First-principles data

According to DFT (LDA), a neutral Se-on-Te antisite (Se_{Te}) in a sheet of SeTeW (36-atom simulation cell, biaxially strained in-plane by +1.2%) (remark: doubtful) has an electron affinity of 4.46 eV.
According to HSEsol, monoclinic NaNbO₃ [C2/c] has a calculated energy band gap of 5.14 eV. Experimentally, NaNbO3 (Pbcm) has a band gap of 3.48 eV.
At the PBE+D3(BJ) level, monoclinic ordered SnS₀.₅Se₁.₅ [Pm] shows a calculated minimum direct energy gap of 0.714 eV.
At the HSE03 level, tetragonal BaHf₂O₆Sr [P4/mmm] shows a calculated energy band gap of 4.90 eV.